r2SCAN gives the recoil ejection of HfCl2 from the surface of amorphous HfO2 with 6.7 OH per nm², then modified (added HCl: 5.0 per nm²) (HfCl2 kicked as a whole normal to and out of the surface, 4 Hf-O and 1 Hf-Cl bonds to the surface, Hf lying 1.85 Å below the top atom, 1.19 nm² lateral cell, 0 K) (remark: a learned potential made the glass) a mean length of its Hf-O bonds to the surface (before the kick) of 2.13 Å, a length of its Hf-Cl bond to the surface (before the kick) of 2.67 Å, a mean Hf-Cl bond length within the group (before the kick) of 2.52 Å, a total Bader charge of the group (before the kick) of 1.19 e, a Bader charge of the kicked Hf (before the kick) of 2.56 e and a mean Bader charge of the Cl bonded to it (before the kick) of -0.71 e.

r2SCAN+rVV10 predicts that a ferroelectric Pca2_1 ZrO2(001) film sandwiched between B-terminated TiB2(0001) electrodes under short-circuit conditions (monodomain ferroelectric 8 cation layers thick, AlB2-phase TiB2 strained to be commensurate with it, sharp interfaces, zero of polarization at cubic fluorite) (remark: not checked against measurements) has a lower principal strain of the electrode to fit the film (positive if tensile) of 0.4 % and a higher principal strain of the electrode to fit the film (positive if tensile) of 0.6 %.